Simulation summary

Task: estimate the PBE+D3 result for a neutral Te-site vacancy (V_Te) (next to 2 Hg and 2 Zn) in HgSe₂Te₂Zn₃ in Pmm2, #25 (32-atom cell, from the pure elements) (remark: doubtful: it includes the strain energy of another functional's geometry).
Answer: defect formation enthalpy ΔH_f 1.3 eV